Computed values

formula; symmetry; functional; Fermi-level density of states g(EF) in the presence of SOC [per eV per atom]
monoclinic Ba6Sb2PSe; P21/c; r2SCAN+rVV10; 0.33
monoclinic Ac4AuO7; C2/m; DFT (r2SCAN); 0.04